DFT results

crystal  space group  case  functional  remark  result
CuMo7N8  Aem2  pair arrangement: intermediate  HSE  doubtful: the cells may differ in a second way, such as a distortion that only some of them made, so their differences needn't come from the stated change  near-Fermi-level density of states (DOS, window half-width ≈ 0.4 eV) 0.227 states/eV per atom
AlPSZn  -  (11-20) surface slab, slab thickness of about 13 Å, surface indexed in the ordered cell  sX-LDA  -  ionization energy 6.34 eV
LaCmCl6  P-6  -  LDA (VWN)  doubtful: it includes the strain energy of another functional's geometry  mixing energy of CmCl3 and LaCl3 in the P63/m structure 4.784 meV/atom
GeSi7  Pmma  Ga substituting for Si (site 4 of 5), 1 in 28  LDA  doubtful: it includes the strain energy of another functional's geometry  substitution energy 0.52 eV
Ca3In2Mg3  P-62m  Mg(In)× defect, 24 atoms/cell  MS0  -  near-Fermi-level density of states (DOS, window half-width ≈ 0.4 eV) 0.596 states/eV per atom
Ba5Mg4Sr  P4/mmm  Y(Ba) defect (4-fold site), 1 out of 20  r²SCAN  -  lattice constant a 4.362 Å; lattice parameter c 23.65 Å; ⟨dNN⟩ (dopant site, 4-fold coordination) 3.337 Å; volume change per atom -2.365 %
ScAl2Si2  P-3m1  (0001) surface, 6.2 Å film  HSE12  doubtful: it includes the strain energy of another functional's geometry  surface energy per unit area 1.04 J m-2
La3NZn  R-3c  (11-20)-oriented surface, 3.5 Å thick film  r²SCAN  -  surface energy per unit area 0.97 J m-2
C2Hf2N3Ti3  C2  -  HSE  -  near-Fermi-level density of states (DOS, window half-width ≈ 0.4 eV) 0.280 states/eV per atom
Au2La  Imma  (1 1 0)-oriented surface, 7.8 Å thick film  HSE  -  calculated electronic band gap 0.00 eV
Al3Ni2Ta  P4/mmm  -  r²SCAN  -  lattice constant a 2.862 Å; lattice parameter c 9.738 Å
Al3Mo5  I4/mcm  (0 0 1)-oriented surface, 6.6 Å thick film  PET-MAD-S 1.6 (machine-learned potential)  -  surface energy per unit area 2.53 J m-2